First-principles data

BaAlUO5 (space group C2/c) by r2SCAN+U shifted to the HSE06 gap => refractive index at 589 nm (at 15° from a) 1.88, refractive index at 589 nm (along b) 1.91, refractive index at 589 nm (at 39° from c) 1.92
Ag₂ZnSnS₄ (space group I-4) by r2SCAN shifted to the HSE06 gap => refractive index at 589 nm (across c) 2.83, refractive index at 589 nm (along c) 2.70
PbZnBP₂O₉ (space group P-1) by r2SCAN shifted to the HSE06 gap => refractive index at 589 nm (at 38° from a) 1.78, refractive index at 589 nm (at 18° from b) 1.80, refractive index at 589 nm (at 22° from c) 1.89
CsScP₂Se₂S₅ (space group C2) by r2SCAN+rVV10 shifted to the HSE06 gap => refractive index at 589 nm (nearly perpendicular to the ab plane) 2.29, refractive index at 589 nm (along b) 2.43, refractive index at 589 nm (at 8° from a) 2.45
LaMnSe₃ (space group P2₁/c) by r2SCAN+rVV10 shifted to the HSE06 gap => refractive index at 589 nm (at 14° from c) 2.52, refractive index at 589 nm (along b) 2.62, refractive index at 589 nm (at 14° from a) 3.21
SeOF2 (space group P21) by r2SCAN+rVV10 shifted to the HSE06 gap => refractive index at 589 nm (at 35° from c) 1.81, refractive index at 589 nm (along b) 1.84, refractive index at 589 nm (at 22° from a) 1.84
Ba₆Bi₃P (space group P2₁/c) by r2SCAN shifted to the HSE06 gap+SOC => refractive index at 589 nm (along b) 3.22, refractive index at 589 nm (at 6° from a) 3.20, refractive index at 589 nm (nearly perpendicular to the ab plane) 3.40
Al₂S₃ (space group I4₁/amd) by r2SCAN shifted to the HSE06 gap => refractive index at 589 nm (across c) 2.44, refractive index at 589 nm (along c) 2.46
AgAlSiTe₄ (space group I-4) by r2SCAN+rVV10 shifted to the HSE06 gap => refractive index at 589 nm (across c) 3.30, refractive index at 589 nm (along c) 3.31
Ta₃O₇F (space group Cmmm) by r2SCAN shifted to the HSE06 gap => refractive index at 589 nm (along a) 2.08, refractive index at 589 nm (along b) 2.08, refractive index at 589 nm (along c) 2.47
FrTl₅Br₆ (space group C2/m) by r2SCAN+rVV10 shifted to the HSE06 gap => refractive index at 589 nm (at 30° from a) 2.18, refractive index at 589 nm (along b) 2.18, refractive index at 589 nm (at 49° from c) 2.20
schmitterite (UTeO₅) by r2SCAN+rVV10 shifted to the HSE06 gap => refractive index at 589 nm (along a) 2.07, refractive index at 589 nm (along b) 2.13, refractive index at 589 nm (along c) 2.16; vs experiment: UTeO5 (schmitterite, Pca21): refractive index = 2.05 (at 589 nm, middle principal value); UTeO5 (schmitterite): refractive index = 2.05 (single crystal, at 589 nm, middle principal value)
C10H4Cl2N4S4 (space group P21/c) by r2SCAN+rVV10 shifted to the HSE06 gap => refractive index at 589 nm (perpendicular to the bc plane) 1.76, refractive index at 589 nm (along c) 2.57, refractive index at 589 nm (along b) 6.06
InGaVF6 (space group P312) by r2SCAN+U shifted to the HSE06 gap => refractive index at 589 nm (across c) 1.63, refractive index at 589 nm (along c) 1.62
Na₂SeF₆ (space group P-31m) by r2SCAN shifted to the HSE06 gap => refractive index at 589 nm (across c) 1.64, refractive index at 589 nm (along c) 1.63
Rb₂Sn₂SbP (space group P3m1) by r2SCAN shifted to the HSE06 gap+SOC => refractive index at 589 nm (across c) 4.17, refractive index at 589 nm (along c) 2.94
C₈H₁₆HgN₆S₂ (space group C2/c) by r2SCAN+rVV10 shifted to the HSE06 gap => refractive index at 589 nm (along b) 1.68, refractive index at 589 nm (perpendicular to the ab plane) 1.75, refractive index at 589 nm (along a) 1.87
TlAsO₃ (space group P-31c) by r2SCAN+rVV10 shifted to the HSE06 gap => refractive index at 589 nm (across c) 2.16, refractive index at 589 nm (along c) 2.18
RbYCo₂Cl₈ (space group C2/m) by r2SCAN+U+rVV10 shifted to the HSE06 gap => refractive index at 589 nm (along b) 1.71, refractive index at 589 nm (at 27° from a) 1.71, refractive index at 589 nm (at 17° from c) 1.75
C₁₁H₁₄N₂O₇S (space group P2₁) by r2SCAN+rVV10 shifted to the HSE06 gap => refractive index at 589 nm (at 43° from c) 1.58, refractive index at 589 nm (along b) 1.71, refractive index at 589 nm (at 43° from a) 1.80
NaBa₂CeSe₄ (space group P2/m) by r2SCAN+rVV10 shifted to the HSE06 gap => refractive index at 589 nm (at 42° from c) 2.23, refractive index at 589 nm (along b) 2.26, refractive index at 589 nm (at 23° from a) 2.32
C₈H₁₄N₄S (space group P-1) by r2SCAN+rVV10 shifted to the HSE06 gap => refractive index at 589 nm (at 27° from b) 1.61, refractive index at 589 nm (at 41° from c) 1.79, refractive index at 589 nm (at 50° from c) 1.87
RbIBrF (space group R3m) by r2SCAN+rVV10 shifted to the HSE06 gap => refractive index at 589 nm (across c) 1.57, refractive index at 589 nm (along c) 2.14
Na2ZrF6 (space group P21/c) by r2SCAN shifted to the HSE06 gap => refractive index at 589 nm (at 28° from c) 1.45, refractive index at 589 nm (at 23° from a) 1.46, refractive index at 589 nm (along b) 1.46